antipolar orthorhombic (Pbca) HfO2 with Al on 6.25% of the cation sites and Ta on 6.25% of the cation sites, stress-free, one quasi-random Hf28Al2Ta2O64 cell by DFT (r2SCAN) (remark: not checked against measurements) => energy difference from the polar Pca2_1 phase, E − E(Pca2_1) 6.1 meV per formula unit
non-polar orthorhombic (Pbcn) Hf0.5Zr0.5O2 with Ti on 6.25% of the cation sites, stress-free, one quasi-random Hf15Zr15Ti2O64 cell by DFT (r2SCAN) (remark: not checked against measurements) => energy difference from the polar Pca2_1 phase, E − E(Pca2_1) 25.0 meV per formula unit
monoclinic P21/c ZrO2 with 3.12% cation-site Ni doping and 1.56% of O sites vacant for charge compensation, stress-free, one quasi-random Zr31NiO63 cell by DFT (LDA) (remark: not checked against measurements) => energy difference from the polar Pca2_1 phase, E − E(Pca2_1) -31.7 meV per formula unit
monoclinic (P21/c) ZrO2 with La on 6.25% of the cation sites, Gd on 6.25% of the cation sites and compensating vacancies on 3.12% of the O sites, stress-free, one quasi-random Zr28La2Gd2O62 cell by DFT (r2SCAN) (remark: not checked against measurements; the polar phase is strongly distorted) => energy difference from the polar Pca2_1 phase, E − E(Pca2_1) -13.7 meV per formula unit
monoclinic P21/c HfO2 with 9.38% cation-site Zn doping and 4.69% of O sites vacant for charge compensation, stress-free, one quasi-random Hf29Zn3O61 cell by DFT (r2SCAN) (remark: not checked against measurements) => energy difference from the polar Pca2_1 phase, E − E(Pca2_1) -46.1 meV per formula unit
(In, Ta):ZrO2, antipolar orthorhombic Pbca, In/(all cations) = 3.12%, Ta/(all cations) = 3.12%, stress-free, one quasi-random Zr30InTaO64 cell by r2SCAN+rVV10 (remark: not checked against measurements) => energy difference from the polar Pca2_1 phase, E − E(Pca2_1) -14.4 meV per formula unit
In+Ta co-substituted HfO2 with the tetragonal P42/nmc structure (cation-site fractions: 12.5% In, 12.5% Ta), stress-free, one quasi-random Hf24In4Ta4O64 cell by r2SCAN+rVV10 (remark: this method missed its lab check; the tetragonal cell is distorted, and is tetragonal only on average) => energy difference from the polar Pca2_1 phase, E − E(Pca2_1) 60.9 meV per formula unit
Sn-doped t-ZrO2 (P42/nmc, 12.5% Sn on cation sites), stress-free, one quasi-random Zr28Sn4O64 cell by DFT-PBEsol (remark: the same calculation in r2SCAN+rVV10 missed its lab check) => energy difference from the polar Pca2_1 phase, E − E(Pca2_1) 20.9 meV per formula unit
P42/nmc-phase ZrO2 with 12.5% Ce on the cation sublattice, dopants filling neighbouring cation planes one by one, the planes normal to the c axis of the polar phase, stress-free, Zr28Ce4O64 cell by DFT (LDA) (remark: the same calculation in r2SCAN+rVV10 missed its lab check) => energy difference from the polar Pca2_1 phase, E − E(Pca2_1) -19.5 meV per formula unit
gadolinium-doped o-HfO2 (Pbcn), dopant content 6.25% of cation sites, compensating oxygen-vacancy content 1.56% of oxygen sites, stress-free, one quasi-random Hf30Gd2O63 cell by HSE06 on r2SCAN+rVV10 geometries (remark: not checked against measurements) => energy difference from the polar Pca2_1 phase, E − E(Pca2_1) 29.5 meV per formula unit
cobalt-doped tetragonal Hf0.5Zr0.5O2 (space group P42/nmc) with Co on 9.38% of its cation sites and compensating vacancies on 4.69% of its O sites, stress-free, one quasi-random Zr15Hf14Co3O61 cell by DFT (r2SCAN) (remark: the same calculation in r2SCAN+rVV10 missed its lab check) => energy difference from the polar Pca2_1 phase, E − E(Pca2_1) -20.8 meV per formula unit
HfO2:Y (monoclinic P21/c, Y = 6.25% of cations, compensating V_O = 1.56% of O sites, adjacent cation planes ⊥ polar-phase b filled sequentially with Y), stress-free, Hf30Y2O63 cell by r2SCAN+rVV10 (remark: not checked against measurements) => energy difference from the polar Pca2_1 phase, E − E(Pca2_1) -36.4 meV per formula unit
(Gd, Ta):HfO2, antipolar orthorhombic Pbca, Gd/(all cations) = 6.25%, Ta/(all cations) = 6.25%, stress-free, one quasi-random Hf28Gd2Ta2O64 cell by r2SCAN+rVV10 (remark: not checked against measurements) => energy difference from the polar Pca2_1 phase, E − E(Pca2_1) -19.4 meV per formula unit
non-polar orthorhombic (Pbcn) HfO2 with Sc on 6.25% of the cation sites, compensating vacancies on 1.56% of the O sites and uncompensated vacancies on 3.12% of the O sites, stress-free, one quasi-random Hf30Sc2O61 cell by DFT-PBEsol (remark: not checked against measurements) => energy difference from the polar Pca2_1 phase, E − E(Pca2_1) 93.4 meV per formula unit
antipolar orthorhombic (Pbca) ZrO2 with Y on 12.5% of the cation sites and compensating vacancies on 3.12% of the O sites, with the dopants filling adjacent cation planes in turn, normal to the polar phase's a axis, stress-free, Zr28Y4O62 cell by DFT (r2SCAN) (remark: not checked against measurements; the polar phase is strongly distorted) => energy difference from the polar Pca2_1 phase, E − E(Pca2_1) -3.4 meV per formula unit
monoclinic (P21/c) ZrO2 with Dy on 12.5% of the cation sites and compensating vacancies on 3.12% of the O sites, stress-free, one quasi-random Zr28Dy4O62 cell by DFT (r2SCAN) (remark: not checked against measurements; a more distorted form of the stress-free polar phase is lower) => energy difference from the polar Pca2_1 phase, E − E(Pca2_1) -40.8 meV per formula unit